When La3YAg4O4 (I4mm) is calculated with r²SCAN-L (remark: doubtful: it includes the strain energy of another functional's geometry), the LaAgO–YAgO mixing energy (P4/nmm endmembers as reference) is 6.133 meV per atom. When orthorhombic LaYAg$_2$O$_2$ (No. 74) is calculated with r²SCAN-L (remark: doubtful: it includes the strain energy of another functional's geometry), the LaAgO–YAgO mixing energy (P4/nmm endmembers as reference) is 6.166 meV per atom.